First-principles data

Calculations on ZrHSe in R3̄m with r²SCAN yield a density of 5.42 g/cm³, an energy above competing phases of 23 meV/atom, a cohesive energy of 4.64 eV/atom and a states at Fermi level of 0.16 per eV per atom.
With r²SCAN, we obtain for LaAc₂Bi₃Te₂ in I4/mmm a density of 8.38 g/cm³, an energy above competing phases of 39 meV/atom, a cohesive energy of 4.16 eV/atom and a states at Fermi level of 0.20 per eV per atom.
Calculations on Ga₂SiHSe₂ in P3̄m1 with r²SCAN+rVV10 yield a density of 4.11 g/cm³, an energy above competing phases of 21 meV/atom and a cohesive energy of 3.53 eV/atom.
Calculations on hexagonal bromide of Millon's base with r²SCAN+rVV10 yield a density of 7.67 g/cm³, an energy above competing phases of 391 meV/atom and a cohesive energy of 1.81 eV/atom.